Simulation summary

PbMn2Br6 [C2/m], two-dimensional (2D) nanosheet, 1 layer
functional: r2SCAN+D3(BJ)
largest spin moment on one atom: 4.617 μB